{"compound": "single O vacancy in the near-interface region of an amorphous SiO2/(-201)-oriented β-Ga2O3 structure", "system": "3.0 Å into the β-Ga2O3 from interface 2, at a site bonded to 4 Ga", "method": "HSE06", "remark": "one site in one model; shallow levels aren't counted; includes a wider rearrangement of the stack", "stable charge with the Fermi level at the VBM of β-Ga2O3 [e]": 2, "stable charge with the Fermi level at the CBM of β-Ga2O3 [e]": 0.00}